Computed values

rVV10 gives VPt3S4Se4 in No. 6 a formation enthalpy of -0.47 eV atom⁻¹.